Simulation summary

According to HSE06 ΔSCF on r²SCAN geometries, the (Al_B–O_N) defect complex in h-boron nitride (at the measured lattice, charge -1, atom: Al with 2 N at 1.82 Å, 1 O at 1.91 Å and 1 B at 2.16 Å, part of the defect) (remark: such values missed their lab check, which had only other elements) has an Al 2p BE shift referenced to the aluminum-on-boron defect with charge 0 of -1.42 eV.
According to PBEsol ΔSCF on HSE06 geometries, an Al atom (bonded to 3 O at 1.71 to 1.78 Å and 1 N at 1.89 Å; bonded to the added N; 0.5 Å into the amorphous Al2O3 from the interface) at an O vacancy with added N (charge +1; 0.1 Å into the amorphous In3GaZn2O8 from the interface) in a stack of amorphous Al2O3 on amorphous In3GaZn2O8 (remark: atoms' shifts narrowly missed their lab check; one small model of the interface; the frozen core made Al's shifts 12% off in test molecules) has a ΔEB(Al 2p) relative to the same atom in the defect-free system of 0.53 eV, an initial-state Al 2p binding energy shift relative to the same atom in the defect-free structure of 0.63 eV and a contribution of final-state screening to the aluminum 2p XPS shift compared with the same atom without the defect of -0.10 eV.
According to r²SCAN ΔSCF on HSE06 geometries, an Al atom (bonded to 1 O at 1.77 Å, 1 F at 1.79 Å and 2 N at 1.86 to 1.89 Å; bonded to the added F; 0.6 Å into the Al0.25Ga0.75N from the interface at the Ga face (0001) of Al0.25Ga0.75N) at an N vacancy with added F (charge 0; 0.6 Å into the Al0.25Ga0.75N from the interface at the Ga face (0001) of Al0.25Ga0.75N) in a stack of Al2O3 on Al0.25Ga0.75N(0001) (remark: atoms' shifts narrowly missed their lab check; one small model of the interface; the glass has partly ordered; the frozen core made Al's shifts 12% off in test molecules) has a ΔEB(Al 2p) relative to the same atom in the defect-free system of 0.74 eV.